Simulation summary

amorphous InGaZnO4 of low density (5.24 g/cm³), In atom (bonded to 5 O; 3.99 Å from the defect) at an O vacancy (charge +2; the missing O was bonded to 2 In and 2 Zn; nearest metals Zn at 2.3 Å, In at 2.5 Å, Zn at 3.1 Å, Ga at 3.3 Å and In at 3.3 Å) | LAK on r2SCAN geometries (remark: such values missed their lab check, which had only other elements; a learned potential made the glass) | ¹¹⁵In quadrupolar coupling constant C_Q 196 MHz